CrMoPt6 intermetallic (P-6m2)
functional: r2SCAN
remark: doubtful: two programs disagree under PBEsol
formation enthalpy: -0.3 eV per atom

AuAl8 intermetallic (I4/mmm), (001) facet, t_film = 8.0 Å
functional: PBEsol
density of states N(E) averaged over approximately EF ± 0.2 eV: 0.457 states/eV per atom

Zr2PtPdAl2 intermetallic (P-6m2), Al_Zr⁰, 36 atoms per supercell, pure elements as reference
functional: PBEsol
remark: doubtful
formation energy E_f: 0.8 eV

plutonium(III) oxybromide (P4/nmm), (100) facet, t_film = 4.0 Å
functional: PBEsol+U
net spin moment: 1.7 μB/atom

hafnium titanium germanide (HfTiGe) (I4/mmm), (001) facet, t_film = 14.7 Å
functional: WC
density of states N(E) averaged over approximately EF ± 0.2 eV: 0.918 states/eV per atom

potassium rubidium tin oxide (KRbSn2O3) (R-3m)
functional: r2SCAN
mean atomic volume: 22 A^3/atom

Cs2CdAsH (P21/m)
functional: TASK
electron effective mass m*: 0.35 m_e

Sr2Pt3AuSi4 (P-4m2), neutral Si vacancy (site 2 of 3), 40-atom cell, from the pure elements
functional: r2SCAN
formation energy E_f: 1.3 eV

TaW3SSe7 (Cm), V_Se⁰ (site 6 of 7), 24-atom supercell
functional: HSE06
remark: doubtful: the cells may differ in a second way, such as a distortion that only some of them made, so their differences needn't come from the stated change
density of states N(E) averaged over approximately EF ± 0.4 eV: 0.148 states/eV per atom

SrAu2Sn2 intermetallic (P21/m), (010) facet, t_film = 9.2 Å
functional: PBEsol
workfunction: 3.9 eV

GaAl3N3As (P3m1)
functional: r2SCAN
mean atomic volume: 13 A^3/atom

GdCd3 intermetallic (P63/mmc)
functional: HSE06
net spin moment: 1.9 μB/atom

Ti2TaNbCo12 intermetallic (P4/mmm), V_Co⁰ (next to 8 Co, 2 Ta and 2 Ti), 32 atoms per supercell, pure elements as reference
functional: r2SCAN
remark: doubtful: the cells may be in different spin or electronic states, so their differences needn't come from the stated change
formation energy E_f: 0.3 eV

SrPtGa intermetallic (P-6m2), Si_Ga, 1 in every 8 substituted
functional: HSE06
remark: doubtful: it includes the strain energy of another functional's geometry
substitutional energy: -0.2 eV

ScPt5Zn4 intermetallic (P4/mmm), (101) facet, t_film = 11.4 Å
functional: SOGGA
remark: doubtful: it includes the strain energy of another functional's geometry
surface energy per unit area: 2.0 J/m^2

rubidium potassium copper arsenide (RbK2Cu3As2) (R-3m), Bi_As, 1 in every 8 substituted
functional: revM11
theoretical widest DOS gap near the Fermi level EF: 6.316 eV
theoretical electronic gap between occupied and empty levels: 6.316 eV